DFT results

We ran PBEsol ΔSCF on r²SCAN+rVV10 geometries on a surface O atom (bonded to 2 Hf, and to O of the adsorbate; 2.3 Å below the adsorbate-free surface's top heavy atom) beside adsorbed atomic O on amorphous HfO2 with 6.7 F per nm² (coverage 0.84 per nm²) (remark: its lab check passed, but had no case like this; one small patch, and a learned potential made the glass; the surface is metastable, as it has a lower form; a bond of the surface opens; less sure, as electrons probably drifted into a level that the hole pulls down) and found that its core-level O 1s binding energy (from the vacuum level of the adsorbate-free surface, calibrated to one measured line) is 538.17 eV and its core-level O 1s binding-energy shift (relative to the substrate's own line) is 2.39 eV.